Simulation summary

At the TASK on r2SCAN geometries level, InGaZnO4 (R3m) with Mn on 11.1% of the Zn sites (1.4×10²¹ cm⁻³) (crystal with Ga and Zn in separate layers, periodic array of neutral dopants, at the undoped r2SCAN lattice, no spin-orbit coupling) (remark: not checked against measurements; the valence band edge is ill-defined) shows a calculated mean energy of the third-lowest majority-spin impurity band in the gap above the valence band edge of 1.53 eV, a calculated bottom of the third-lowest majority-spin impurity band in the gap (above the valence band edge) of 1.50 eV, a calculated top of the third-lowest majority-spin impurity band in the gap (above the valence band edge) of 1.55 eV, an occupation of the third-lowest majority-spin in-gap impurity band of 100 %, a share on Mn of the third-lowest majority-spin impurity band in the gap of 69 % and a share on Mn's neighbors of the third-lowest majority-spin impurity band in the gap of 19 %.